Within DFT-r2SCAN, V6Zn2N (P4/mmm) (on the lattice of Ni6Zn2N) is found to have an average DOS within approximately ±0.2 eV of the Fermi level of 0.699 states/eV per atom.
Ta3CrAl2C2 (P3m1) was studied in DFT-PBEsol, where its average DOS within approximately ±0.2 eV of the Fermi level equals 0.404 states/eV per atom.
Pt3Cu4 (R3m) (-2% biaxial strain in the (0001) plane) was studied in DFT-PBEsol, where its average DOS within approximately ±0.2 eV of the Fermi level equals 0.452 states/eV per atom, its strain energy equals 14.65 meV/atom and its average of the two in-plane principal stresses (tension taken as positive) equals -9.320 GPa.
VC (vanadium monocarbide) (Cmcm) (on the lattice of VB) was studied in DFT-PBEsol, where its average DOS within approximately ±0.2 eV of the Fermi level equals 0.760 states/eV per atom and its mean Fermi velocity ⟨v_F⟩ equals 3.695 10⁵ m/s.
Within DFT-r2SCAN, CrPd2Au6 (C2/m) is found to have an average DOS within approximately ±0.2 eV of the Fermi level of 0.398 states/eV per atom, a spin polarization around the Fermi energy of 25.13 % and a largest local magnetic moment (spin contribution) of 3.767 Bohr magnetons.
Within vdW-DF3-opt2, ZrRhAl5 (P4/mmm) (-1.6% biaxial strain in the (100) plane) is found to have an average DOS within approximately ±0.2 eV of the Fermi level of 0.326 states/eV per atom, a strain energy of 7.643 meV/atom and an average of the two in-plane principal stresses (tension taken as positive) of -4.551 GPa.
Ti2VRuN4 (P-6m2) was studied in DFT-r2SCAN, where its average DOS within approximately ±0.2 eV of the Fermi level equals 0.315 states/eV per atom.
Ta3MoN2 (P3m1) (+1.5% biaxial strain in the (0001) plane) was studied in r2SCAN+SOC, where its average DOS within approximately ±0.2 eV of the Fermi level equals 0.506 states/eV per atom, its strain energy equals 4.925 meV/atom and its average of the two in-plane principal stresses (tension taken as positive) equals 4.067 GPa.
Within r2SCAN-L, Ti2Co4Al3 (P-3m1) is found to have an average DOS within approximately ±0.2 eV of the Fermi level of 0.457 states/eV per atom, a spin polarization around the Fermi energy of 27.02 % and a largest local magnetic moment (spin contribution) of 1.026 Bohr magnetons.
AlB2-type tantalum diboride (-1.5% biaxial strain in the (10-10) plane) was studied in DFT-PBEsol, where its average DOS within approximately ±0.2 eV of the Fermi level equals 0.312 states/eV per atom, its mean Fermi velocity ⟨v_F⟩ equals 9.095 10⁵ m/s, its strain energy equals 8.759 meV/atom and its average of the two in-plane principal stresses (tension taken as positive) equals -10.44 GPa.
Within DFT-HSE06, Sc2ZrAs3 (I4/mmm) (on the lattice of Sc2TiAs3) is found to have an average DOS within approximately ±0.2 eV of the Fermi level of 0.220 states/eV per atom.
CaFe2Si2 (I4/mmm) (-3% uniaxial strain along [001], other dimensions held) was studied in DFT-r2SCAN, where its average DOS within approximately ±0.2 eV of the Fermi level equals 0.420 states/eV per atom, its spin polarization around the Fermi energy equals 46.17 % and its largest local magnetic moment (spin contribution) equals 2.198 Bohr magnetons.
Within DFT-r2SCAN, LaCuGa3 (I4mm) (+2% uniaxial strain along [110], other dimensions held) is found to have an average DOS within approximately ±0.2 eV of the Fermi level of 0.322 states/eV per atom, a strain energy of 3.312 meV/atom and a uniaxial stress (tension positive) of 2.756 GPa.
Within DFT (LDA), RuPd3 (Pm-3m) is found to have an average DOS within approximately ±0.2 eV of the Fermi level of 1.490 states/eV per atom, a Hill shear modulus of 104.1 GPa, an aggregate Young's modulus Y (VRH) of 275.3 GPa, an elastic stiffness constant C11 of 346.2 GPa, an elastic stiffness constant C12 of 215.3 GPa and an elastic stiffness constant C44 of 142.0 GPa.
MoCoGaC (P-3m1) was studied in DFT-PBEsol, where its average DOS within approximately ±0.2 eV of the Fermi level equals 0.413 states/eV per atom, its Hill shear modulus equals 97.37 GPa, its aggregate Young's modulus Y (VRH) equals 252.1 GPa, its elastic stiffness constant C11 equals 323.1 GPa, its elastic stiffness constant C12 equals 97.62 GPa and its elastic stiffness constant C13 equals 172.3 GPa.
Within WC, TaMoSi3C5 (P3m1) (remark: doubtful: the average over energy may be far from the value at the Fermi level itself, and can even change the other way) is found to have an average DOS within approximately ±0.2 eV of the Fermi level of 0.317 states/eV per atom.